compound & case & method & remark & result \\
\hline
otherwise H-covered Si0.5Ge0.5(001)-2×1, strained to the lattice of Si (−2.0%) & reaction Ge2H6(g) → GeH3* + GeH3* (dissociative adsorption) at the two atoms of one dimer (bare Ge and bare Ge), 2.36 nm² cell & r2SCAN+rVV10 & not checked against measurements; one random arrangement of the alloy & adsorption energy before reaction, E(adsorbed) − E(separated) -0.50 eV; reaction energy at the most stable site found, from separated reactants to product -2.14 eV \\
Si(100)-(2×1), with one F on each dimer atom & etch step (*Ge)2SiF2 + HF(g) → (*Ge)SiF3 + *GeH (HF breaking the Si-Ge back bond; once the site has reacted with 1 F2; Ge in place of three of the site's Si neighbours), 1.18 nm² cell & HSE06-D3(BJ)//r2SCAN+rVV10 & not checked against measurements & E$_{ads}$ of the reactant prior to reaction (more negative = stronger binding) -0.25 eV; ΔE$_{rxn}$ (separated reactants → product) -0.88 eV \\
α-cristobalite SiO2(101) with 4.9 single silanols per nm² & reaction O-Hf(OEt)3* + H2O → O-Hf(OH)(OEt)2* + EtOH (co-reactant's ligand exchange; following O-H* + Hf(OEt)4 → O-Hf(OEt)3* + EtOH; the grafted Hf is bonded to one O and one OH of the surface), 1.63 nm² cell & ωB97M-V//r2SCAN+rVV10 & not checked against measurements & adsorption energy before reaction, E(adsorbed) − E(separated) -0.86 eV; reaction energy from separated reactants to separated products 0.54 eV; reaction energy from separated reactants to separated products, best site found 0.12 eV; reaction energy from separated reactants to adsorbed products, before desorption -0.62 eV; desorption energy of the gas-phase product 1.16 eV \\
β-Si3N4(0001) with 6.0 NH2 and 6.0 NH per nm² & reaction N-H* + SiI4 → N-SiI3* + HI (first ligand exchange), 1.50 nm² cell & HSE06-D3(BJ)//r2SCAN+rVV10 with a ωB97M-V cluster correction & not checked against measurements & adsorption energy before reaction, E(adsorbed) − E(separated) -0.66 eV; reaction energy from separated reactants to separated products -0.64 eV; reaction energy from separated reactants to adsorbed products, before desorption -1.13 eV; desorption energy of the gas-phase product 0.49 eV \\
amorphous HfO$_2$ surface with an F coverage of 6.7 nm⁻² & ligand transfer F* + In(CH3)3 → CH3* + InF(CH3)2, which hands CH3 to a top Hf atom (originally bonded to 5 F and 1 O), 1.19 nm² cell & RPBE//r2SCAN+rVV10 & not checked against measurements; one patch of a glass that a learned potential made; the surface is metastable, as it has a lower form & E$_{ads}$ of the reactant prior to reaction (more negative = stronger binding) 0.21 eV; reaction energy from the separated reactants to the adsorbed products, before desorption 0.67 eV; reaction energy from the separated reactants to the separated products, in the surface's lowest form found 1.00 eV \\